We ran SOGGA on a neutral Se vacancy (site 4 of 7) in Y4ScSe7 in Cm (36-atom cell) and found that its density of states within about 0.4 eV of the Fermi level is 0.305 states/eV per atom.

We ran DFT-HSE06 on vanadium at the titanium position in ZrTiFe2 in P4/mmm, tetragonal (1 of 8 replaced) and found that its density of states within about 0.4 eV of the Fermi level is 0.214 states/eV per atom.

When the Pd_{Pt} defect (next to 8 Pt and 4 V) in V2Pt3 in I4/mmm, tetragonal (1 of 15 replaced) is calculated with vdW-DF3-opt1, the density of states within about 0.4 eV of the Fermi level is 0.840 states/eV per atom.

When Ti6RuSi11 in P1, triclinic (middle impurity pair) is calculated with r²SCAN+D3(BJ)-ATM, the density of states within about 0.4 eV of the Fermi level is 0.444 states/eV per atom and the interaction energy of the pair (negative for attraction) is -0.577 eV.

When Sr2Ni5PdSn in Cm, monoclinic is calculated with DFT-PBEsol, the density of states within about 0.4 eV of the Fermi level is 1.046 states/eV per atom, the shear modulus (Hill average) is 28.05 GPa, the Young's modulus (Hill average) is 76.56 GPa, the highest zone-centre vibration of the computed cell is 252.3 cm⁻¹, the energy of mixing from Sr2Pd6Sn and Sr2Ni6Sn in the C2/m structure is 10.15 meV/atom and the Poisson's ratio (Hill average) is 0.365.

When Hf4Se7Te in P3m1 is calculated with DFT-r2SCAN, the density of states within about 0.4 eV of the Fermi level is 0.140 states/eV per atom.

We ran DFT-r2SCAN on AuBi2Te in R-3m, rhombohedral and found that its density of states within about 0.4 eV of the Fermi level is 0.570 states/eV per atom.

When RuPd3Si3Ge in Pm is calculated with DFT-r2SCAN, the density of states within about 0.4 eV of the Fermi level is 0.274 states/eV per atom and the energy of mixing from RuPd3Ge4 and RuPd3Si4 in the Pm structure is 14.21 meV/atom.

When the F_{O} defect in Y4O in Pm-3m, cubic (1 of 8 replaced) is calculated with DFT-PBEsol, the density of states within about 0.4 eV of the Fermi level is 1.110 states/eV per atom.

We ran SCAN+rVV10 on the He_{i}⁰ defect in Mg14InBi in P-6m2, hexagonal (calculated in a cell of 48 atoms) and found that its density of states within about 0.4 eV of the Fermi level is 0.392 states/eV per atom.

We ran DFT-r2SCAN on the La_{Hf} defect in Hf2TiSe4Te2 in C2/m, monoclinic (1 of 6 replaced) and found that its density of states within about 0.4 eV of the Fermi level is 0.242 states/eV per atom.

We ran DFT-r2SCAN on Pd substituting for Ni (13-fold site) in Ni8N in Fm-3m (1 in 32) and found that its density of states within about 0.4 eV of the Fermi level is 1.184 states/eV per atom, its spin polarisation near the Fermi level is -54.30 %, its net spin moment of the cell is 13.87 μB and its largest spin moment on one atom is 0.838 μB.